compound & symmetry & method & density [g/cm³] & energy above competing phases [meV/atom] & cohesive energy [eV/atom] & states at Fermi level [per eV per atom] \\
\hline
Ta$_{4}$IrB$_{4}$ & C2/m, no. 12 & PBE & 15.09 & 40 & 7.96 & 0.32 \\